r2SCAN predicts that monoclinic NbBaF₇ [#11] has a vibrational free energy at 50 K of 51 meV per atom, a vibrational free energy at 100 K of 48 meV per atom, a vibrational free energy at 200 K of 34 meV per atom, a vibrational free energy at 298 K of 11 meV per atom, a vibrational free energy at 600 K of -99 meV per atom and a vibrational free energy at 1000 K of -301 meV per atom. r2SCAN gives TiNiP [Pnma] an electron-phonon interaction constant λel-ph of 0.39, a Σλ_ν/λ for the three lowest phonon branches (ν = 1–3) of 15 %, a critical temperature for superconductivity of 0.34 K, a superconducting Tc from anisotropic theory of 0.40 K, a McMillan superconducting critical temperature of 0.38 K and a Tc^AD of 0.38 K.